{"compound": "chalcopyrite zinc silicon phosphide(110)", "space_group": "No. 122", "method": "DFT-r2SCAN", "remark": "on (110), nearest to P and Si", "barrier to splitting adsorbed H2 in r2SCAN [eV]": 0.68, "barrier to splitting gaseous H2 in r2SCAN [eV]": 0.628, "transition-state energy for splitting H2 in r2SCAN [eV]": 0.63}
{"compound": "As3In5Se3", "space_group": "No. 25", "system": "neutral missing Se atom", "method": "r²SCAN+rVV10", "change of the net moment by a vacancy [μB]": 0.00}